Calculated properties

Calculations on the point defect V_{Zr} (q = 0) (17-fold site) in Zr5CSb3 [P63/mcm, #193] (36-atom supercell, referenced to the pure elements) with SevenNet-l3i5 (machine-learned potential) yield an energy of formation of 2.88 eV.

With r²SCAN+rVV10, we obtain for a neutral Te vacancy (site 5 of 5) in Mo2V2S3Te5 [P3m1] (36-atom cell, from the pure elements) an energy of formation of 0.38 eV.

With PBEsol, we obtain for the point defect V_{C} (q = 0) in SnSi10C [Pm, #6] (48-atom supercell, referenced to the pure elements) an energy of formation of -1.35 eV.

Calculations on the point defect V_{Au} (q = 0) in Zn3AuSr [I4mm, #107] (25-atom supercell, referenced to the pure elements) with PET-MAD-S 1.6 (machine-learned potential) yield an energy of formation of 1.75 eV.

With r²SCAN, we obtain for the point defect Ni_{Sn} (q = 0) (site 2 of 2) in Sn2Ag3Ni3 [Pmm2, #25] (32-atom supercell, referenced to the pure elements) an energy of formation of 1.00 eV.

With MACE-MPA-0 (machine-learned potential), we obtain for the point defect V_{Ru} (q = 0) in Ru2Sr3LiO9 [P-3, #147] (45-atom supercell, referenced to the pure elements) an energy of formation of 7.14 eV.

With r²SCAN+rVV10, we obtain for the point defect N_{i} (q = 0) in CoMg [Fd-3m, #227] (supercell of 24 atoms, under magnesium-rich conditions) (remark: doubtful: it includes the strain energy of another functional's geometry) an energy of formation of -0.97 eV.

Calculations on the point defect Zr_{i} (q = 0) in Zr3Ge [P1, #1] (supercell of 32 atoms, under zirconium-rich conditions) with HSE06 (remark: doubtful: it includes the strain energy of another functional's geometry) yield an energy of formation of 3.33 eV.